Simulation summary

C16H16Ag2F6N2O6S4 [P-1, No. 2] was studied in r²SCAN+rVV10 shifted to the HSE06 gap, where its direct-transition absorption onset at α = 1 × 10⁴ cm⁻¹ equals 3.94 eV, its calculated energy difference ΔE (absorption onset minus band gap) equals 0.02 eV, its direct-transition absorption onset at α = 10 × 10⁴ cm⁻¹ equals 5.10 eV, its linear absorption coefficient (direct transitions, 589 nm) equals 0.00 per μm and its maximum theoretical PV efficiency for a 0.5-micrometer-thick absorber (direct absorption only) equals 0.1 %.
Within r²SCAN+rVV10 shifted to the HSE06 gap, HPO3 [P21/c, No. 14] is found to have a direct-transition absorption onset at α = 1 × 10⁴ cm⁻¹ of 7.56 eV, a calculated energy difference ΔE (absorption onset minus band gap) of 0.11 eV, a direct-transition absorption onset at α = 10 × 10⁴ cm⁻¹ of 9.41 eV, a linear absorption coefficient (direct transitions, 589 nm) of 0.00 per μm and a maximum theoretical PV efficiency for a 0.5-micrometer-thick absorber (direct absorption only) of 0.0 %.
FeOF [Pmmn, No. 59] was studied in r²SCAN+U+rVV10 shifted to the HSE06 gap, where its direct-transition absorption onset at α = 1 × 10⁴ cm⁻¹ equals 3.69 eV, its calculated energy difference ΔE (absorption onset minus band gap) equals 0.24 eV, its direct-transition absorption onset at α = 10 × 10⁴ cm⁻¹ equals 3.89 eV, its linear absorption coefficient (direct transitions, 589 nm) equals 0.00 per μm and its maximum theoretical PV efficiency for a 0.5-micrometer-thick absorber (direct absorption only) equals 0.7 %.
K3SbBr2F6 [C2/m, No. 12] was studied in r²SCAN shifted to the HSE06 gap, where its direct-transition absorption onset at α = 1 × 10⁴ cm⁻¹ equals 4.14 eV, its calculated energy difference ΔE (absorption onset minus band gap) equals 0.41 eV, its direct-transition absorption onset at α = 10 × 10⁴ cm⁻¹ equals 6.65 eV, its linear absorption coefficient (direct transitions, 589 nm) equals 0.00 per μm and its maximum theoretical PV efficiency for a 0.5-micrometer-thick absorber (direct absorption only) equals 0.2 %.